Simulation summary

Crystal; Symmetry; Case; Theory; Result
WMoSe3Te; -; ultrathin sheet, +0.75% uniaxial strain along a shortest lattice vector; PBEsol; "lattice constant a 3.346 Å; lattice constant b 5.738 Å; mean distance to the nearest neighbour 2.548 Å; height between the outermost atoms 3.537 Å; shortest distance from Mo to its first shell of neighbours 2.515 Å; longest distance from Mo to its first shell of neighbours 2.693 Å"
Zr2Si3C3Sn2; R3m; -; PBEsol; density of states within about 0.2 eV of the Fermi level 0.286 states/eV per atom
HfSnS3O; Cm; -; PBE; hole mass (harmonic mean over directions) 0.984 m_e
MgZnO2; C2/m; +2% uniaxial strain along [001]; rigid-ion Morse (force field); volume 9 Å³/atom
InAlO3; Imma; +2% biaxial strain in the (010) plane; GW (G₀W₀@PBEsol); calculated band gap 2.8 eV
Ba2SrZr3O9; P4/mmm; -; PBE; volume 15 Å³/atom
TiVSe2Te2; -; ultrathin sheet, +2% biaxial strain in its plane; PBEsol; "density of states within about 0.2 eV of the Fermi level 0.547 states/eV per atom; spin polarisation near the Fermi level 55.04 %; largest spin moment on one atom 1.246 μB; energy relative to the unstrained cell 5.572 meV/atom; mean in-plane stress, positive in tension 1.281 N/m"
ZnSiO3; Pnma; -; MACE-MPA-0 (machine-learned potential); "shear modulus (Hill average) 127.8 GPa; Young's modulus (Hill average) 324.3 GPa; energy relative to the Cm structure -24.09 meV/atom; Poisson's ratio (Hill average) 0.268; longitudinal speed of sound in a polycrystal 8.597 km/s; transverse speed of sound in a polycrystal 4.837 km/s"